First-principles data

## Ta5Ge3 in I4/mcm, No. 140
HSEsol results
volume: 16.1 Å³/atom

## CaZnOS in P63mc, No. 186
r²SCAN results
volume: 17.3 Å³/atom